According to r2SCAN+rVV10, Al (100) (Fm3̄m) grown on CrO₂ (100) (P4₂/mnm) has a work of separation of 4.11 J/m², a shortest distance across of 1.77 Å and a contact potential of -2.14 eV.
At the r2SCAN+rVV10 level, Cr₂AlC (0001) (P6₃/mmc) grown on ZrO₂ (210) (Pca2₁) (remark: this method failed a lab check: work of separation) shows a work of separation of 1.79 J/m².
According to r2SCAN with HSE06 band edges, the interface between ZrRh₃ and ZnO (101̄0) (remark: this method failed its lab check) has an electron barrier of -0.40 eV and a hole barrier of 2.90 eV.
According to r2SCAN with HSE06 band edges, Zr2Ni on O-terminated diamond(001) (remark: this method failed its lab check) has an electron barrier of 3.01 eV and a hole barrier of 2.28 eV.